Simulation summary

Task: estimate the DFT-HSE06 result for CuO$_5$Sr$_3$Zn (space group Imm2) (remark: doubtful: the cell and its end members may not have kept one structure).
Answer: mixing energy relative to Sr$_3$Cu$_2$O$_5$ and Sr$_3$Zn$_2$O$_5$ in the Immm structure -8.377 meV/atom